Calculated properties

Mg3BN3 (P4/mmm) (at 5 GPa) was studied in DFT (LDA), where its shear modulus (Hill average) equals 48.92 GPa, its Young's modulus (Hill average) equals 132.3 GPa, its elastic constant C11 equals 333.8 GPa, its elastic constant C12 equals 47.38 GPa and its elastic constant C13 equals 66.51 GPa.
Within MACE-MPA-0 (machine-learned potential), orthorhombic Sc$_{2}$ZnAl$_{3}$ (Pmm2) is found to have a shear modulus (Hill average) of 67.11 GPa, a Young's modulus (Hill average) of 156.2 GPa, a Poisson's ratio (Hill average) of 0.164, a longitudinal speed of sound in a polycrystal of 6.800 km/s, a transverse speed of sound in a polycrystal of 4.311 km/s and an elastic Debye temperature of 537.6 K.